First-principles data

Hf2S (P63/mmc, hexagonal) (r2SCAN-relaxed structure) was studied in r²SCAN+SOC + Boltzmann transport with a constant relaxation time (remark: the same calculation in r2SCAN missed its lab check on Hall coefficients for a constant mean free path), where its ordinary Hall coefficient R_0 at 295 K in a weak field parallel to a (negative for electron-like carriers) equals -15.1 ×10⁻¹⁰ m³/C, its ordinary part of the weak-field Hall coefficient at 295 K for H//c (R_H < 0 if electron-like) equals 1.17 ×10⁻¹⁰ m³/C and its 295 K ordinary Hall coeff. (low field, avg. over directions, − for electrons, + for holes) equals -9.70 ×10⁻¹⁰ m³/C.
gaseous InHEt (name: ethylhydridoindium) was studied in B2GP-PLYP-D3(BJ)//ωB97X-D3(BJ) (remark: not checked against measurements), where its vertical IE equals 7.01 eV, its adiabatic ionization potential equals 6.08 eV, its vertical first electron affinity equals 0.83 eV, its EA (adiabatic) equals 1.27 eV and its vertical detachment energy of the anion equals 1.53 eV.
a free-standing (001) film of 3 cation layers cut from polar orthorhombic (Pca21) HfO2 (polar axis c, bare) was studied in one-shot HSE06 on r²SCAN+rVV10 orbitals and geometries (remark: this method missed its lab check; it may have no barrier to the lower form; only metastable; the k-mesh can miss a band edge), where its IP (bulk VBM, P⁺ surface) equals 7.11 eV and its IP (bulk VBM, P⁻ surface) equals 9.73 eV.
An N atom (bonded to 3 Si at 1.66 to 1.78 Å; 2.6 Å from the defect's centre; 4.5 Å into the amorphous Si3N4 from the interface at the Ga face (0001) of GaN) at an N vacancy (charge +1; 5.5 Å into the amorphous Si3N4 from the interface at the Ga face (0001) of GaN) in a stack of Si3N4 on polar GaN surfaces was studied in HSE06 hybrid DFT (remark: one small model of the interface), where its ground-state intrinsic atomic orbital charge q_IAO of N equals -1.12 e.
the gas-phase dissociation AlEtCl2 → AlCl2 + C2H5 was studied in PBE0-D3(BJ)//ωB97X-D3(BJ) (remark: not checked against measurements), where its bond strength (BDE, 0 K) equals 3.17 eV.
The reaction 2 Sb (top layer) → Sb2(g) + a dimer vacancy (desorption of a group V dimer) at the two atoms of one dimer (bare Sb and bare Sb) on clean Si(001)-2×1, strained by −3.0% in its plane, with its top layer of Sb (A = 2.22 nm² per surface cell) was studied in HSE06-D3(BJ)//r²SCAN+rVV10 (remark: not checked against measurements; for the first to leave a perfect terrace), where its activation energy barrier (E_a) equals 3.44 eV, its E_a,rev (from adsorbed products) equals 0.13 eV and its effective energy barrier including the desorption step (largest climb from any state to any later state) equals 4.65 eV.
Within r²SCAN-D4//ωB97X-D3(BJ), the gas-phase dissociative electron attachment e⁻ + SnF2Cl → SnF2 + Cl⁻ (remark: not checked against measurements) is found to have an E_th (thermochemical, 0 K) of -1.80 eV.
B1-phase AlN with Zn occupying 12.5% and Si occupying 12.5% of cation sites (fully relaxed, single Al36Zn6Si6N48 SQS) was studied in HSE06 on r²SCAN+rVV10 geometries (remark: not checked against measurements), where its VBO vs. wurtzite phase, anion-site alignment equals 0.35 eV and its E_CBM − E_CBM(wurtzite), aligned at the anions equals 0.54 eV.
Within transition-state theory on ωB97M-V//r²SCAN+rVV10, the reaction Co(CO)3(NO) → Co(CO)2(NO)* + CO on amorphous SiO2 with a methylated surface, used as a model of SiOCH, having 2.8 Si-CH3 and 1.4 OH per square nanometer (10 Pa gas pressure, 1.45 nm² cell) (remark: r2SCAN+rVV10 missed its lab check on sticking probabilities; its electronic state is in doubt; one patch of a glass that a learned potential made; the slab may have a lower form) is found to have an Arrhenius activation energy of the reaction from the adsorbed state at 250 °C of 1.28 eV, a log10 of the rate constant from the adsorbed state in s⁻¹ at 250 °C of 1.1, a log10(k_rev/s⁻¹) at 250 °C of 7.7 and a log10 of the probability of reaction per gas-surface collision at 250 °C of -11.7.
Within DFT (PBEsol), Lu-doped wurtzite Al0.83Sc0.17N with Lu on 8.33% of cation sites (zero stress, single Al36Sc8Lu4N48 SQS, monodomain state) (remark: not checked against measurements) is found to have a piezoelectric stress constant e33 of 2.28 C/m², a piezoelectric stress constant e31 of -0.75 C/m², a piezoelectric stress constant e15 of -0.29 C/m² and a thin-film piezoelectric stress constant e31,f (clamped) of -2.02 C/m².
Within ωB97X-D3(BJ), gaseous Ga(NEt2)2⁺ (singlet, cation of: bis(diethylamido)gallium) is found to have a Ga Hirshfeld charge of 0.67 e, a least positive Hirshfeld charge on one diethylamido ligand of 0.14 e and a most positive Hirshfeld charge on one diethylamido ligand of 0.19 e.
the reaction SiClI3* → SiClI2* + I* on Si-terminated CoSi2(111) was studied in harmonic transition-state theory on rev-vdW-DF2 (remark: this method missed its lab check on barriers), where its log10(k_f/s⁻¹) at 200 °C equals 10.3, its log10(k_f/s⁻¹) at 300 °C equals 10.8, its log10(k_f/s⁻¹) at 400 °C equals 11.2, its log10 of the reverse rate coefficient in s⁻¹ per surface site at 300 °C, for unit coverages of the reacting species equals -1.8 and its log10 of the fraction of gas-phase collisions with the surface that lead to reaction at 300 °C equals -1.0.
Within rev-vdW-DF2//r²SCAN+rVV10, RuCp2 adsorbed on Si0.5Ge0.5(100)-(2×1), with one H on each dimer atom (intact molecule, surface coverage 0.82 nm^-2) (remark: not checked against measurements; one random arrangement of the alloy) is found to have an adsorption energy (negative if bound) of -0.50 eV.
La-doped wurtzite GaN with La on 4.17% of cation sites (zero stress, single Ga46La2N48 SQS, monodomain state) was studied in r²SCAN+rVV10 (remark: not checked against measurements), where its C11 equals 333 GPa, its C12 equals 134 GPa, its C13 equals 102 GPa, its C33 equals 368 GPa and its C44 equals 87 GPa.
Within r²SCAN-D4//rev-vdW-DF2, solid Hf(C16H36N4P2)(Me)2 (C16H36N4P2 has SMILES CC(C)(C)[N-]P1N(C(C)(C)C)P([N-]C(C)(C)C)N1C(C)(C)C) (molecular crystal, space group P212121, 4 formula units per primitive cell, an ordered model of a disordered crystal) (remark: the same calculation in rev-vdW-DF2 missed its lab check on differences between like compounds) is found to have a ΔE_sub (static, no vibrations) of 110.7 kJ mol⁻¹, a subl. enthalpy (298 K, ΔE_static − 2RT approximation) of 105.8 kJ mol⁻¹ and a D4 London dispersion contribution to the sublimation energy (no vibrations) of 80.7 kJ mol⁻¹.
Within RPBE on rescaled r²SCAN geometries, a freestanding (110) thin film (t = 1.05 nm) of AlRu (Pm-3m, cubic) (5 atomic layers thick, top surface covered by an ordered nitrogen overlayer at 7.9 atoms nm⁻²) (remark: functionals differ widely on its moments) is found to have a maximum atomic magnetic moment of 0.00 Bohr magnetons.
the reaction H2O* + O* → 2 OH* on Mo(110) precovered with 10.7 O per nm² (in-plane cell area 1.12 nm²) was studied in r²SCAN+rVV10//rev-vdW-DF2 (remark: the same calculation in rev-vdW-DF2 missed its lab check on clean surfaces' barriers; the layer rearranges into a lower form than its reference; the layer has a lower arrangement that the search missed), where its E_a relative to separately adsorbed reactants equals 0.45 eV.
gaseous BCl(dmp) (name: chloro(3-dimethylaminopropyl)boron) was studied in ωB97M-V//ωB97X-D3(BJ) (remark: not checked against measurements; the ion is at best metastable), where its adiabatic electron affinity (anion is a weakly bound complex of fragments) equals -0.25 eV.
Within r²SCAN+rVV10, the TiN/Ga0.67Sc0.33N/TiN stack in short circuit ((0001)-oriented wurtzite film, N-terminated (111) electrodes) (t_FE = 8 cation layers, ordered alloy (minority-cation zigzag chains), B1-TiN strained to match the FE, single domain, abrupt electrode/FE interfaces) (remark: not checked against measurements) is found to have an algebraically smaller principal strain of the electrode made commensurate with the film (compression negative) of -4.1 % and a first principal strain ε_1 of the electrode lattice-matched to the film (tension positive) of -4.1 %.
Within CCSD(T)//ωB97X-D3(BJ), e + ZrO(OH) → OH + ZrO+ + 2e (dissociative ionization, gas phase) (remark: not checked against measurements) is found to have an E_th (thermochemical, 0 K) of 12.00 eV.
An In atom (bonded to 6 O; to 5 O without the defect; 3.20 Å from the defect) at interstitial H (charge -1; as H on metal; nearest metals Zn at 1.7 Å, Zn at 1.8 Å, In at 2.4 Å, In at 3.2 Å and Ga at 3.2 Å) in amorphous phase of In-Ga-Zn-O with 4:2:3 cation stoichiometry was studied in HSE06 on r²SCAN geometries (remark: such values missed their lab check, which had only other elements; a learned potential made the glass; usually not the lowest form at this charge; includes a lasting rearrangement of the glass), where its ¹¹⁵In nuclear quadrupole coupling constant (C_Q) equals -235 MHz.
ThCr2Si2-type Ru2BaAs2 (I4/mmm, tetragonal) (r2SCAN-relaxed structure) was studied in r2SCAN meta-GGA, where its ballistic conductance per unit area across the (001) plane equals 0.206 ×10¹⁵ S/m², its ballistic conductance per unit area across the (100) plane equals 0.305 ×10¹⁵ S/m², its ballistic conductance per unit area across the (110) plane equals 0.295 ×10¹⁵ S/m², its ballistic conductance per unit area across the (101) plane equals 0.300 ×10¹⁵ S/m² and its ballistic conductance per unit area across the (111) plane equals 0.291 ×10¹⁵ S/m².
the gas-phase dissociative ionization e⁻ + EtC≡CEt → CH3CH2CC⁺ (rearranged) + C2H5 + 2 e⁻ (parent molecule: 3-hexyne) was studied in CCSD(T)//ωB97X-D3(BJ), where its E_th (thermochemical, 0 K) equals 13.17 eV.
Si-doped orthorhombic Pbcn HfO2 with 6.25% of cation sites doped (in-plane cell vectors of the polar phase's (001) plane scaled by -3% biaxial strain, own orientation of lowest energy, one special quasi-random Hf30Si2O64 cell) was studied in HSE06 on r²SCAN+rVV10 geometries (remark: not checked against measurements), where its highest occupied level relative to that of the polar Pca2_1 film, aligned at the anions equals -0.36 eV and its ΔE_CBM vs polar Pca21 film (anion alignment) equals 0.01 eV.